rev-vdW-DF2 predicts that Na atom adsorbed on the surface of a freestanding 1T-SnS2 monolayer (remark: a shallow level, mostly set by the cell's size; depends on the cell's size; such values missed their lab check) has a (0/+1) thermodynamic transition level above the valence band edge of 1.12 eV, a (0/+1) thermodynamic transition level below the conduction band edge of 0.37 eV and a charge-state transition energy E(+1/0) on the absolute vacuum scale of -5.83 eV.
G0W0@r²SCAN + r²SCAN relaxation energies predicts that B at the Mg position (B(Mg)) in rutile magnesium fluoride (remark: the host's gap may be too narrow; not converged with the cell's size; not checked against measurements) has a (-1/0) thermodynamic transition level above the valence band edge of 10.06 eV.